First-principles data

Task: estimate the PBEsol result for delafossite AgInO2 (space group R-3m) (-2% biaxial strain in the (11-20) plane).
Answer: strain energy 9.928 meV per atom and mean in-plane stress σ∥ (positive = tensile) -5.320 GPa

Q: What does PBEsol give for α-Fe2O3 (+3.38% [11-20]/[0001] shear strain) (remark: doubtful)?
A: The strain energy is 3.367 meV per atom and the σ_shear is 4.572 GPa.

Task: estimate the PET-OMat-S (machine-learned potential) result for Ba2MgAgAl4 (space group C2/m, no. 12) (uniaxial strain ∥ [010]: +1.6%).
Answer: strain energy 1.064 meV per atom and axial stress under uniaxial loading (tensile positive) 0.763 GPa

Q: What does OFR2 give for InAl3P4 (space group Amm2) (+2% biaxial strain in the (100) plane)?
A: The strain energy is 8.392 meV per atom and the mean in-plane stress σ∥ (positive = tensile) is 3.195 GPa.

Q: What does PET-OMat-S (machine-learned potential) give for URuGa5 (space group P4/mmm, no. 123) (+2.4% [110]/[001] shear strain) (remark: not the ground state)?
A: The strain energy is 2.572 meV per atom and the σ_shear is 1.888 GPa.

Q: What does PET-OMAD-S (machine-learned potential) give for NiAs-type AlP (space group P63/mmc) (-2.25% biaxial strain in the (11-20) plane, other dimensions held)?
A: The strain energy is 13.31 meV per atom and the mean in-plane stress σ∥ (positive = tensile) is -6.210 GPa.

Task: estimate the PET-OMAD-S (machine-learned potential) result for W2Co2NiRh (space group C2) (+1.6% biaxial strain in the (001) plane, other dimensions held).
Answer: strain energy 12.43 meV per atom and mean in-plane stress σ∥ (positive = tensile) 9.569 GPa

Task: estimate the r²SCAN result for Hg4SrAs2 (space group R-3m) (-2.4% uniaxial strain along [11-20]) (remark: doubtful).
Answer: strain energy 1.060 meV per atom

Q: What does GFN1-xTB (tight binding) give for Al6AsP5 (space group Cm, no. 8) (uniaxial strain ∥ [001]: -1%)?
A: The strain energy is 0.656 meV per atom and the axial stress under uniaxial loading (tensile positive) is -0.982 GPa.

Task: estimate the MACE-MPA-0 (machine-learned potential) result for Mn3GaVSe8 (space group R3m, no. 160) (under biaxial strain of +1% in the (0001) plane).
Answer: strain energy 1.127 meV per atom and mean in-plane stress σ∥ (positive = tensile) 0.827 GPa

Task: estimate the PBEsol result for Rb2K2CdBi2 (space group R-3m, no. 166) (+2% biaxial strain in (10-10), no Poisson relaxation).
Answer: strain energy 2.857 meV per atom and mean in-plane stress σ∥ (positive = tensile) 0.517 GPa

Q: What does PET-MAD-S 1.6+D3(BJ) (machine-learned potential) give for HfZr2S3Se3 (space group R3) (-1.5% uniaxial strain along [11-20])?
A: The strain energy is 1.986 meV per atom and the axial stress under uniaxial loading (tensile positive) is -1.815 GPa.

Q: What does PET-OMat-S (machine-learned potential) give for BiNbO4 (space group Cmc21) (+2% uniaxial strain along [010], other dimensions held)?
A: The strain energy is 1.561 meV per atom and the axial stress under uniaxial loading (tensile positive) is 1.765 GPa.

Q: What does vdW-DF-cx give for Sn2Si5C (space group I-4, no. 82) (under biaxial strain of +3.6% in the (001) plane)?
A: The strain energy is 20.08 meV per atom and the mean in-plane stress σ∥ (positive = tensile) is 3.945 GPa.

Q: What does PBEsol give for ordered Sn0.5Ge0.5Se (space group R-3m, no. 166) (uniaxial strain ∥ [11-20]: +2%)?
A: The strain energy is 2.075 meV per atom and the axial stress under uniaxial loading (tensile positive) is 1.440 GPa.

Task: estimate the PBEsol result for Ba2Ru2AsPF2 (space group Imma, no. 74) (+1.5% [100]/[001] shear strain).
Answer: strain energy 0.507 meV per atom and σ_shear 0.575 GPa

Q: What does rev-vdW-DF2 give for CuC2N3 (space group Cmcm) (+2% uniaxial strain along [001], other dimensions held)?
A: The strain energy is 1.253 meV per atom and the axial stress under uniaxial loading (tensile positive) is 2.066 GPa.

Task: estimate the SevenNet-l3i5 (machine-learned potential) result for LaRu2FeO6 (space group R3) (+2.4% biaxial strain in the (0001) plane).
Answer: strain energy 9.975 meV per atom and mean in-plane stress σ∥ (positive = tensile) 5.827 GPa

Q: What does SevenNet-0 (machine-learned potential) give for TiNi4Al5 (space group P4/mmm, no. 123) (under biaxial strain of +2% in the (001) plane)?
A: The strain energy is 2.980 meV per atom and the mean in-plane stress σ∥ (positive = tensile) is 1.912 GPa.

Task: estimate the MACE-MPA-0+D3(BJ) (machine-learned potential) result for R-Nb2O5 (under biaxial strain of -1% in the (010) plane).
Answer: strain energy 2.220 meV per atom and mean in-plane stress σ∥ (positive = tensile) -2.488 GPa

Task: estimate the PBEsol result for Ti4AlN3 (space group P63/mmc) (+5.4% shear strain between [1-100] and [11-20]).
Answer: strain energy 15.45 meV per atom and σ_shear 8.438 GPa

Q: What does PET-OMat-S+D3(BJ) (machine-learned potential) give for TeBr (space group C2/m, no. 12) (+3.38% [010]/[100] shear strain)?
A: The strain energy is 2.008 meV per atom and the σ_shear is 0.590 GPa.

Task: estimate the MEAM (force field) result for Ir (+3% biaxial strain in (110), no Poisson relaxation).
Answer: strain energy 64.89 meV per atom and mean in-plane stress σ∥ (positive = tensile) 22.54 GPa

Task: estimate the rev-vdW-DF2 result for TiS3 (space group P21/m, no. 11) (+3% [010]/[001] shear strain).
Answer: strain energy 1.119 meV per atom and σ_shear 0.652 GPa

Q: What does PET-OMat-S (machine-learned potential) give for L12 Pt3Ga (space group Pm-3m) (+2.25% shear strain between [110] and [001])?
A: The strain energy is 2.114 meV per atom and the σ_shear is 1.965 GPa.

Q: What does HSE12 give for Fe6InSb (space group P4/mmm, no. 123) (under biaxial strain of +3.6% in the (001) plane) (remark: doubtful)?
A: The strain energy is 8.460 meV per atom and the mean in-plane stress σ∥ (positive = tensile) is 2.310 GPa.

Q: What does SOGGA give for ZnCdHg3S2Te3 (space group Pm, no. 6) (under biaxial strain of +0.5% in the (001) plane)?
A: The strain energy is 0.314 meV per atom and the mean in-plane stress σ∥ (positive = tensile) is 0.412 GPa.

Task: estimate the PBEsol result for Ta2Nb2VC5 (space group R3m, no. 160) (+1.5% biaxial strain in (0001), no Poisson relaxation) (remark: doubtful).
Answer: strain energy 10.69 meV per atom

Q: What does PET-OMat-S (machine-learned potential) give for ordered LaAs0.8Sb0.2 (space group I4/mmm, no. 139) (under biaxial strain of +1.5% in the (001) plane)?
A: The strain energy is 6.274 meV per atom and the mean in-plane stress σ∥ (positive = tensile) is 2.097 GPa.

Q: What does MACE-MPA-0 (machine-learned potential) give for CrAu2 (space group I4/mmm, no. 139) (uniaxial strain ∥ [001]: +2.4%)?
A: The strain energy is 2.755 meV per atom and the axial stress under uniaxial loading (tensile positive) is 1.942 GPa.

Q: What does PBEsol give for Li4NCl (space group R-3m, no. 166) (+3% biaxial strain in (10-10), no Poisson relaxation)?
A: The strain energy is 5.553 meV per atom and the mean in-plane stress σ∥ (positive = tensile) is 2.682 GPa.

Q: What does r²SCAN give for TiRh7 (space group Fm-3m) (-1% biaxial strain in the (110) plane)?
A: The strain energy is 4.983 meV per atom and the mean in-plane stress σ∥ (positive = tensile) is -5.909 GPa.